crystal, case, functional, remark, longitudinal wave velocity along the c axis at constant electric displacement [km s⁻¹]
Mg-doped wurtzite ZnO with Mg on 66.7% of cation sites, "(0001) film, biaxial strain ε = -2%, one quasi-random cation arrangement in a Mg32Zn16O48 cell", r2SCAN, not checked against measurements, 7.90
wurtzite GaN with Ge on 6.25% of the cation sites and compensating vacancies on 2.08% of the cation sites, "stress-free, one quasi-random Ga44Ge3N48 cell", HSE06, not checked against measurements, 8.05